Simulation summary

r2SCAN meta-GGA predicts that GaN (gallium nitride) in R3m ((0001) in-plane biaxial strain of -0.8%) has an εs of 10. When unstrained GaN (2H, P63mc) is measured, the static permittivity is 9.9.
GGA-PBEsol gives yttrium silver selenide (YAgSe2) in C2/m ((010) in-plane biaxial strain of +0.5%) an εs of 15.
GGA-PBEsol predicts that InSbSe3 in P21/m (in the unit cell of SbInS3) (remark: doubtful) has an εs of 44.
GGA-PBEsol predicts that BaMg4O5 in C2/m has an εs of 15.
GGA-PBEsol gives Al3AsInP3 in P3m1 an εs of 11.
r2SCAN meta-GGA predicts that pyrite-type cadmium peroxide ((110) in-plane biaxial strain of -3.6%) has an εs of 9.
r2SCAN+D3(BJ) predicts that magnesium aluminum selenide (MgAl2Se4) in I-42m ((001) in-plane biaxial strain of +1.5%) has an εs of 8.
GGA-PBEsol predicts that B2CdGeO6 in R-3 has an εs of 10.
GGA-PBEsol gives BBiCa3O3 in P63/mmc (in the unit cell of Ca3BSbO3) an εs of 14.
r2SCAN+D4 gives CsH2Si in C2 an εs of 5.
r2SCAN+D3(BJ) predicts that Au2Ga2Se3S in Cm has an εs of 10.
GGA-PBEsol gives zinc hafnium oxide (Zn2HfO4) in Imma an εs of 17.
GGA-PBEsol predicts that strontium tin sulfide (SrSnS3) in Pnma (remark: doubtful) has an εs of 31.
GGA-PBEsol predicts that rubidium gold iodide (Rb2AuI) in R-3m has an εs of 6.
GGA-PBEsol gives magnesium cadmium zinc sulfide (Mg2CdZnS4) in R3m (remark: doubtful) an εs of 28.
GGA-PBEsol predicts that Au2Cs4PSb in Amm2 (remark: doubtful) has an εs of 14.